Simulation summary

At the r2SCAN+rVV10 level, SnHgCu2Te3S [Cm] shows an rms vibrational amplitude of copper along a single axis at T = 0 K of 0.054 Å, an rms vibrational amplitude of mercury along a single axis at T = 0 K of 0.045 Å, an rms vibrational amplitude of tin along a single axis at T = 0 K of 0.040 Å, an rms vibrational amplitude of tellurium along a single axis at T = 0 K of 0.040 Å and an rms vibrational amplitude of sulfur along a single axis at T = 0 K of 0.053 Å.

According to r2SCAN+rVV10 and r2SCAN, Ga2Cu2Te3S [C2] (remark: signs depend on the cell's orientation) has a piezo coefficient d34 of -0.5 pC/N and a piezo coefficient d36 of -1.1 pC/N.

At the r2SCAN and HSE06 level, Pd2CsF5 [Imma] shows a static dielectric constant ε0 of 6.

According to DFT-r2SCAN, LaAuSb2 [P4/nmm] has a relative increase in electrical resistivity with temperature at 300 K of 0.34 % per K, an electrical resistivity at 77 K of 7.7 μΩ cm, a lowest 8 nm nanowire resistivity among the three axes at 300 K of 49 μΩ cm, a current-weighted electron mean free path at 300 K of 7.8 nm, a τ_Drude (300 K) of 6.7 fs and an electron thermal conductivity ke at 300 K (WF law) of 21 W/mK.

According to r2SCAN+SOC, p-type carriers in HgCu2SiTe3S [Cm] (remark: The undoped crystal's own electrons and holes change the coefficient by 10 μV/K or more up to 10¹⁸ per cm³ at 300 K, up to 10¹⁹ at 600 K and up to 10²⁰ at 900 K, and the second set's often at heavier doping and lower temperature too. Those values, of which some even have their sign reversed, hang on the gap, and on giving electrons and holes the same relaxation time. r2SCAN usually makes a gap too narrow. HSE06 gives these bands a gap of 0.70 eV) has a Seebeck coefficient at 900 K and a carrier concentration of 1e+18 cm⁻³ of -63 uV/K, a Seebeck coefficient at 900 K and a carrier concentration of 1e+19 cm⁻³ of 44 uV/K, a Seebeck coefficient at 900 K and a carrier concentration of 1e+20 cm⁻³ of 229 uV/K and a Seebeck coefficient at 900 K and a carrier concentration of 1e+21 cm⁻³ of 125 uV/K.

At the DFT-r2SCAN level, hexagonal Li3Sb (at 300 K) shows a median phonon MFP for thermal transport of 18 nm, a median vg of heat-carrying phonons of 2.6 km/s and a median relaxation time of heat-carrying phonons of 7.1 ps.

According to r2SCAN+SOC, p-type carriers in BS2F3 [C2/c] has a Seebeck coefficient at 600 K and a carrier concentration of 1e+18 cm⁻³ of 756 uV/K, a Seebeck coefficient at 600 K and a carrier concentration of 1e+19 cm⁻³ of 558 uV/K, a Seebeck coefficient at 600 K and a carrier concentration of 1e+20 cm⁻³ of 360 uV/K and a Seebeck coefficient at 600 K and a carrier concentration of 1e+21 cm⁻³ of 167 uV/K.

According to DFT-r2SCAN, LiHoO2 [P21/c] (at 600 K) has a lattice thermal conductivity along the a axis of 3.5 W/mK, a lattice thermal conductivity along [010] of 3.3 W/mK and a LTC along the c-axis of 3.0 W/mK.

At the DFT-r2SCAN level, Cr2Ag2O7 [C2/m] shows an ω_max of 979 cm^-1, a frequency of the uppermost LO branch as q → 0 of 975 cm^-1, an average phonon frequency ⟨ω⟩ of 352 cm^-1, a Debye temperature from the mean phonon frequency of 676 K, a largest gap in the vibrational density of states (VDOS) of 305 cm^-1 and a zero-point energy of 65.5 meV/atom.

At the r2SCAN+rVV10 level, VCs2S3 [Cmcm] shows a V/N of 30 A^3/atom.

According to DFT-r2SCAN, In2Cu2TeS3 [C2] (at 300 K) has a phonon frequency below which 50% of the heat is carried of 34 cm^-1 and a phonon frequency below which 90% of the heat is carried of 59 cm^-1.

At the r2SCAN+rVV10 level, Bi2Mn2Ba2O [P63/mmc] (at 300 K) shows a lattice thermal conductivity of 3.5 W/mK, a phonon thermal conductivity of the isotopically pure crystal of 3.5 W/mK, a phonon thermal conductivity for a grain size of 100 nm of 2.3 W/mK, a lattice contribution to the thermal diffusivity of 2.5 mm²/s, a volumetric specific heat at constant volume of 1.38 MJ/(m³ K) and a specific-heat-weighted anharmonic phonon linewidth in percent of frequency of 1.1.

According to r2SCAN+rVV10, HgAg2GeTe3Se [Cm] has a heat of formation of -0.1 eV/atom.

At the DFT-r2SCAN level, PtFeHf2Sb2 [I-42d] shows an ω_max of 293 cm^-1, a frequency of the uppermost LO branch as q → 0 of 293 cm^-1, an average phonon frequency ⟨ω⟩ of 157 cm^-1, a Debye temperature from the mean phonon frequency of 300 K, a largest gap in the vibrational density of states (VDOS) of 20 cm^-1 and a zero-point energy of 29.1 meV/atom.

At the HSE06+SOC level, conduction electrons in BaNb2O11As2 [R-3m] shows a Seebeck coefficient at 600 K and a carrier concentration of 1e+18 cm⁻³ of -612 uV/K, a Seebeck coefficient at 600 K and a carrier concentration of 1e+19 cm⁻³ of -415 uV/K, a Seebeck coefficient at 600 K and a carrier concentration of 1e+20 cm⁻³ of -229 uV/K and a Seebeck coefficient at 600 K and a carrier concentration of 1e+21 cm⁻³ of -150 uV/K.

According to DFT-HSE06, Ba4AlSbO8 [Cmmm] has an electronic contribution to the dielectric constant of 3.75, a refractive index (RI) of 1.94, a Δn of 0.009, an optical reflectivity at photon energies below Eg of 0.102 and a high-frequency polarizability α∞ of 24.5 Å³ per formula unit.